First-principles data

Calculations on Sc3LuS4F4 (I4mm) (+1.5% (110) biaxial strain) with HSE06 yield a calculated smallest direct gap of 1.636 eV, an energy relative to the unstrained cell of 3.339 meV/atom and a mean in-plane stress, positive in tension of 2.393 GPa. Calculations on AlSr2O3H (I4mm) with LDA yield a calculated smallest direct gap of 4.305 eV.